[r2SCAN+rVV10] TlYCl6 (thallium yttrium chloride) [R-3]: calculated direct band gap = 2.54 eV, calculated fundamental gap including spin–orbit effects = 2.42 eV